GGA-PBEsol predicts that phosphorus replacing oxygen (PO) in antiperovskite SnSr3O (substitution level 1/7) has a substitution energy of 5.0 eV. HSE predicts that molybdenum replacing zirconium (MoZr) in ZrScBa2O6 (space group Fm-3m) (substitution level 1/4) has a substitution energy of -1.5 eV. r²SCAN predicts that boron replacing germanium (BGe) in Cu2SrGeSe4 (space group Ama2) (substitution level 1/4) has a unit-cell edge length a of 10.58 Å, a unit-cell parameter b of 10.84 Å, a lattice constant c of 6.504 Å, a mean dopant-site bond length (CN = 4) of 2.097 Å and a change in cell volume per atom of -2.487 %. GGA-PBEsol predicts that GaAu2Y3 (space group P4/mmm) has a min. optical phonon freq. at Γ (imag. as negative) of 47.50 cm-1. HSE12 predicts that the (110) surface of chalcopyrite ZnSnN2 (space group I-42d) (5.0 Å film) has an IP of 6.1 eV. r²SCAN gives cobalt replacing nickel (CoNi) in NiZr5Sb3 (space group P63/mcm) (x_Co = 25%) a mean density of states in a window of roughly ±0.4 eV centred on E_F of 0.636 states/eV per atom. HSE predicts that the (110) surface of HfNb2Mo (space group P4/mmm) (4.6 Å film) has a theoretical band gap E_g of 0.0 eV. r2SCAN+rVV10 gives iron replacing cobalt (FeCo) in Al3Pd2Co (space group P4/mmm) (substitution level 1/4) (remark: doubtful) a substitution energy of 0.5 eV. PET-OMat-S (machine-learned potential) predicts that the Cu3La2Ca(110) surface (space group P4/mmm) (film thickness 10.0 Å) has a surface energy per unit area of 0.5 J/m^2. PET-OMAD-S (machine-learned potential) predicts that a neutral N interstitial in PtAu (space group P4/nmm) (36-atom cell, Pt-rich) has a formation enthalpy of 2.5 eV. r²SCAN predicts that the double perovskite OsFeCa2O6(010) surface (space group P21/c) (film thickness 11.0 Å) (remark: doubtful: the run may have ended in a false, metastable or unconverged electronic or spin state) has an electron affinity (EA) of 4.7 eV. HSE predicts that a neutral zirconium-on-hafnium antisite defect (ZrHf) in Zr2HfN3 (space group P-6m2) (periodic cell with 48 atoms) has a mean density of states in a window of roughly ±0.4 eV centred on E_F of 0.191 states/eV per atom. HSE predicts that Bi3ScS6 (space group R-3) has a unit-cell edge length a of 11.92 Å and a lattice constant c of 12.93 Å. GGA-PBEsol gives MgZnHg2STe3 (space group Pm) a ΔE_f of -0.4 eV atom⁻¹. GGA-PBEsol predicts that CuNi2Co (space group R-3m) has a min. optical phonon freq. at Γ (imag. as negative) of 102.5 cm-1. r²SCAN predicts that Ca2Fe3RuSi2P2 (space group C2) has a ΔE_f of -0.6 eV atom⁻¹. r²SCAN predicts that Zn6HgCdSe8 (space group Cm) has a mean Se–neighbor distance (4 nearest neighbors) of 2.511 Å. PET-OMAD-S (machine-learned potential) predicts that tin replacing aluminum (SnAl) in 211 MAX phase AlNb2C (substitution level 1/8) has a substitution energy of 0.2 eV. DFT-LDA predicts that the Sc2SbSe(11-20) surface (space group P-6m2) (film thickness 7.9 Å) has a work function φ of 4.2 eV. mBEEF gives the CoZrHfAs(001) surface (space group P21/m) (film thickness 14.0 Å) a theoretical band gap E_g of 0.0 eV. r²SCAN predicts that a neutral scandium-on-tin antisite defect (ScSn) (site 1 of 2) in Sn3Pt12Sc (space group P4/mmm) (periodic cell with 32 atoms) has a mean outward relaxation of the nearest neighbours around the defect of -0.020 Å and a max. displacement of host atoms of 0.037 Å. GGA-PBEsol predicts that SnGe3Si3 (space group R3m) has a Voigt–Reuss–Hill shear modulus of 43.53 GPa, a VRH Young's modulus of 108.2 GPa, an elastic stiffness constant C11 of 129.9 GPa, an elastic stiffness constant C12 of 40.53 GPa and an elastic stiffness constant C13 of 35.33 GPa. optPBE-vdW predicts that AlGa2B3As6 (space group Cm) has a theoretical maximum bandgap in the neighbourhood of the Fermi energy of 0.525 eV and a theoretical E_LUMO − E_HOMO of 0.525 eV. rev-vdW-DF2 gives the Zn2AgBa(11-20) surface (space group R-3m) (film thickness 9.0 Å) a mean density of states in a window of roughly ±0.2 eV centred on E_F of 0.684 states/eV per atom.